[r²SCAN] Nb3VB4 (space group Pc, monoclinic): average distance from V to its 7 nearest neighbors = 2.377 angstrom, average distance from Nb to its 7 nearest neighbors = 2.403 angstrom
[r²SCAN] Ti3VB4 (space group Cm): average distance from V to its 7 nearest neighbors = 2.339 angstrom, average distance from Ti to its 7 nearest neighbors = 2.356 angstrom